Simulation summary

compound, symmetry, case, method, remark, result
SnSSe, C2/m, "nanosheet, 1L nanosheet", HSEsol, -, IP 6.75 eV
PdTl2F6, Fm-3m, "substitutional indium on the thallium site, substituted fraction x = 1/8", r²SCAN, -, substitution energy 0.61 eV
cubic Hf3N4, I-43d, "neutral H interstitial, 28-atom cell, N-rich", SCAN, doubtful: it includes the strain energy of another functional's geometry, E_form 2.40 eV
TiNb5Mo6, Immm, "neutral Ti-on-Mo antisite (next to 7 Nb and 1 Ti), 24-atom cell, from the pure elements", r2SCAN+SOC, doubtful: it includes the strain energy of another functional's geometry, E_form 0.16 eV
ScZrBi, I4/mmm, "neutral Sc vacancy, 30-atom cell, from the pure elements", r2SCAN+SOC, -, E_form 1.55 eV
Co4Pd2Ni, R3m, "(11-20) surface, 5.1 Å film", EAM (force field), -, specific surface energy 1.95 J/m^2
Ca2Al2Se5, P-3m1, -, r2SCAN+D3(BJ), -, computed largest eigenvalue gap in the neighborhood of the Fermi level 1.367 eV; computed HOMO-LUMO gap 1.367 eV
Hf2Ta2NbC5, I4/mmm, -, r2SCAN+SOC, -, density of states within about 0.4 eV of the Fermi energy 0.281 states/eV per atom
HfTi4N4(001), I4/m, t_film = 4.2 Å, r²SCAN, -, computed bandgap energy 0.00 eV
B3N2As, I-4m2, "neutral native nitrogen interstitial, supercell of 30 atoms", WC, -, computed largest eigenvalue gap in the neighborhood of the Fermi level 0.540 eV; computed HOMO-LUMO gap 0.000 eV
TaIrSi, Pnma, "substitutional hafnium on the tantalum site, substituted fraction x = 1/8", r²SCAN, -, density of states within about 0.4 eV of the Fermi energy 0.313 states/eV per atom
Sc3Pt2Sn3, P31m, "neutral Sc vacancy, 24-atom cell", r2SCAN+SOC, -, density of states within about 0.4 eV of the Fermi energy 0.427 states/eV per atom
Sc5RuPd4, P4/mmm, "(110) surface, 9.1 Å film", HSE03, doubtful: it includes the strain energy of another functional's geometry, specific surface energy 1.44 J/m^2
Sc2ZrCo3, P-3m1, -, PBEsol, -, spin polarization near the Fermi level 14.75 %; maximum atom-resolved spin moment 0.633 μ_B
Sc3Sb2S, P-3m1, "neutral missing antimony atom, relative to the pure elements, supercell of 24 atoms", HSE06, doubtful: it includes the strain energy of another functional's geometry, E_form 3.14 eV
ZrTaC, -, "(110) film, about 9 Å thick (on the ordered crystal's own axes)", PBEsol, -, density of states within about 0.2 eV of the Fermi energy 0.741 states/eV per atom
Ba2N6BrCl, Pm, -, PBEsol+D3, doubtful, direction-averaged hole mass m_h (harmonic mean) 6.628 m_0
Ti3Ta4SiC4, P3m1, "substitutional niobium on the tantalum site (site 1 of 4), substituted fraction x = 1/16", r2SCAN+SOC, -, density of states within about 0.4 eV of the Fermi energy 0.456 states/eV per atom
Pt2NiCu5, Pmmm, "neutral antisite copper on the platinum sublattice, supercell of 32 atoms", vdW-DF-cx, -, density of states within about 0.4 eV of the Fermi energy 0.846 states/eV per atom
CaCu11Si, P-1, "neutral Si-on-Cu antisite (next to 8 Cu and 2 Si), 26-atom cell", HSE06, -, density of states within about 0.4 eV of the Fermi energy 0.248 states/eV per atom
Na2TlPO4, I-42m, "(100) surface, 14.1 Å film", PBEsol+D3(BJ), doubtful: it includes the strain energy of another functional's geometry, specific surface energy 0.85 J/m^2
Y3Ni2Si2, Immm, -, vdW-DF3-opt2, -, density of states within about 0.2 eV of the Fermi energy 0.782 states/eV per atom
RuWO5, Amm2, -, PBEsol, -, density of states within about 0.2 eV of the Fermi energy 0.243 states/eV per atom; polycrystalline shear modulus in the Voigt-Reuss-Hill approximation 93.43 GPa; Young's modulus E in the Hill approximation 245.4 GPa; isotropic Poisson ratio (VRH) 0.313; isotropic aggregate V_P 7.116 km s⁻¹; transverse wave speed c_T in a polycrystalline solid 3.711 km s⁻¹
Ti4AuZnC2(11-20), P-6m2, t_film = 7.6 Å, HISS, -, density of states within about 0.2 eV of the Fermi energy 0.383 states/eV per atom